| formula | case | theory | remark | Arrhenius E_a of the reaction from the adsorbed state at 250 °C [eV] | log k (base 10, k in s⁻¹) for the surface reaction from the adsorbed state at 250 °C | log10(k_rev/s⁻¹) at 250 °C | −k_B d ln k_des/d(1/T) of the gaseous product at 250 °C [eV] | lg(k_des/s⁻¹) for gaseous product desorption, T = 250 °C | decadic logarithm of the reaction probability per incident molecule at 250 °C |
|---|---|---|---|---|---|---|---|---|---|
| amorphous SiO2 with 4.1 OH per nm² | reaction Mo(CO)6 → Mo(CO)5* + CO at a full inhibitor layer of CF3COOH (bound by CF3COOH + OH* → C2O2F3* + H2O; 3.4 per nm²), less one molecule per cell,, 1.45 nm² cell, gas at 10 Pa | transition-state theory on HSE06-D3(BJ)//r2SCAN+rVV10 | not checked against measurements; one patch of a glass that a learned potential made; the slab has a lower form; with estimated vibrations | 1.46 | -1.8 | 8.0 | 0.11 | 12.5 | -13.3 |